DFT results

clean (0001) face of Al2O3 in the alpha phase, surface Al atom (bonded to 5 O; 1.7 Å below the adsorbate-free surface's top heavy atom) beside the adsorbed product of the step WF5* → WF4* + F* (earlier: WF6 dissociates at its bond to F), adsorption density 0.73 nm⁻² / r2SCAN on r2SCAN+rVV10 geometries (remark: the product may have lower forms) / Al Bader charge (ground state) 2.49 e / net Bader charge of the core-ionized aluminum atom, core-hole charge included 2.95 e